DFT results

SrAl<sub>9</sub>ZrO<sub>15</sub>(BO<sub>3</sub>) (P6<sub>3</sub>, #173)
functional: HSE06 hybrid DFT
calculated electronic band gap: 7.0 eV